DFT results

- rhombohedral Cr₃GaMn₂S₈ in R-3m: r2SCAN (remark: with most of the surface rearranged) Wulff shape elongation 1, equilibrium crystal shape (ECS) flatness 1.04, area-weighted mean surface energy from the Wulff construction 0.79 J/m2, formation energy of a 5-nanometer particle -0.920 eV atom⁻¹
- hexagonal Ta₂TiB₆ in P6/mmm: r2SCAN E_form -0.86 eV atom⁻¹